DFT results

When Al3PAs2 (I-4m2) is calculated with LDA (remark: doubtful), the electron band mass is 0.34 m_0.

When AlGaN2 (P3m1) (-1.2% uniaxial strain along [0001]) is calculated with SCAN, the electron band mass is 0.24 m_0.

When LiAgCrO4 (I-4) is calculated with mBJ, the electron band mass is 2.75 m_0.

When Ca2LaRuO6 (P-1) is calculated with r2SCAN, the electron band mass is 1.06 m_0.

When WCl6 (R-3) (+6.75% shear strain between [1-100] and [11-20]) is calculated with LDA (remark: doubtful), the electron band mass is 1.20 m_0.

Measurements on SiO2 (amorphous) find an electron mass of 0.5 m_e (film, tunnelling effective mass, thermally grown thin oxide, Fowler-Nordheim tunnelling). When alpha-cristobalite SiO2 (P41212) (+4.5% shear strain between [001] and [110]) is calculated with HSE06, the electron band mass is 0.55 m_0.

When HfSn3O8 (P2) (at 3 GPa) is calculated with PBEsol, the electron band mass is 0.28 m_0.

We ran HSEsol on CsMgIrCl6 (P312) (remark: doubtful) and found that its electron band mass is 4.39 m_0.

When CsKH2I4 (I422) is calculated with r2SCAN, the electron band mass is 0.71 m_0.

We ran LDA on C16H6F4N2O2 (P21/c) (at 6 GPa) (remark: doubtful) and found that its electron band mass is 3.70 m_0.

We ran r2SCAN on LaLiCdAs2 (P3m1) (+1.5% biaxial strain in the (0001) plane) (remark: doubtful) and found that its electron band mass is 0.24 m_0.

When C10H4N2S2 (P21/c) is calculated with r2SCAN+D3(BJ), the electron band mass is 2.47 m_0.